First-principles data

We ran DFT-r2SCAN on trigonal CInTiV (P$\bar{3}$m1) and found that its density of electronic states g(E) within roughly 0.2 eV on either side of the Fermi level is 0.575 states/eV per atom. We ran DFT-HSE06 on cubic CaGaTiZn (F$\bar{4}$3m) and found that its density of electronic states g(E) within roughly 0.2 eV on either side of the Fermi level is 0.508 states/eV per atom, its spin polarization P close to the Fermi level is 32.86 % and its largest single-site spin moment (m$_{max}$) is 1.425 μB. We ran DFT-r2SCAN on tetragonal Cu$_{2}$V$_{3}$ (I4/mmm) and found that its density of electronic states g(E) within roughly 0.2 eV on either side of the Fermi level is 0.701 states/eV per atom. We ran LDA+SOC on tetragonal Pd$_{2}$Ti (I4/mmm) (uniaxial strain ε = -2% along [001]) and found that its density of electronic states g(E) within roughly 0.2 eV on either side of the Fermi level is 0.721 states/eV per atom and its mean Fermi velocity ⟨v$_{F}$⟩ is 3.090 10⁵ m/s. When Sc2CoAg (P4/mmm) (at 3 GPa) is calculated with DFT-HSE06, the density of electronic states g(E) within roughly 0.2 eV on either side of the Fermi level is 0.530 states/eV per atom, the spin polarization P close to the Fermi level is 9.07 % and the largest single-site spin moment (m$_{max}$) is 1.686 μB. When Y2Al (I4/mcm) (on the lattice of Y2Ga) is calculated with r²SCAN+rVV10+SOC, the density of electronic states g(E) within roughly 0.2 eV on either side of the Fermi level is 1.268 states/eV per atom. We ran DFT-PBEsol on tetragonal CuHfZr (I4mm) and found that its density of electronic states g(E) within roughly 0.2 eV on either side of the Fermi level is 0.552 states/eV per atom, its mean Fermi velocity ⟨v$_{F}$⟩ is 3.961 10⁵ m/s, its Hill shear modulus is 55.32 GPa, its VRH-averaged elastic modulus E is 144.6 GPa, its elastic constant C$_{11}$ is 202.9 GPa and its elastic constant C$_{12}$ is 73.29 GPa. We ran DFT-HSE06 on hexagonal Au$_{4}$SnY (P6/mmm) (remark: doubtful: the k-mesh, or the interpolation on it, may be too coarse) and found that its density of electronic states g(E) within roughly 0.2 eV on either side of the Fermi level is 0.326 states/eV per atom. When monoclinic AgHf (P2$_{1}$/m) is calculated with DFT-HSE06, the density of electronic states g(E) within roughly 0.2 eV on either side of the Fermi level is 0.774 states/eV per atom, the mean Fermi velocity ⟨v$_{F}$⟩ is 3.079 10⁵ m/s, the Hill shear modulus is 18.34 GPa, the VRH-averaged elastic modulus E is 52.14 GPa, the VRH Poisson's ratio is 0.421 and the longitudinal sound speed in the polycrystalline material is 3.372 km/s. When rhombohedral BaGaPdSr (R3m) (external pressure of 4 GPa) is calculated with r²SCAN+rVV10, the density of electronic states g(E) within roughly 0.2 eV on either side of the Fermi level is 1.002 states/eV per atom and the mean Fermi velocity ⟨v$_{F}$⟩ is 3.094 10⁵ m/s. We ran BEEF-vdW on orthorhombic B$_{4}$MoZn (Immm) and found that its density of electronic states g(E) within roughly 0.2 eV on either side of the Fermi level is 0.329 states/eV per atom. When cubic AlInSc$_{2}$ (Fm$\bar{3}$m) is calculated with BEEF-vdW, the density of electronic states g(E) within roughly 0.2 eV on either side of the Fermi level is 0.535 states/eV per atom, the mean Fermi velocity ⟨v$_{F}$⟩ is 2.768 10⁵ m/s, the Hill shear modulus is 26.04 GPa, the VRH-averaged elastic modulus E is 69.41 GPa, the elastic constant C$_{11}$ is 75.42 GPa and the elastic constant C$_{12}$ is 66.26 GPa.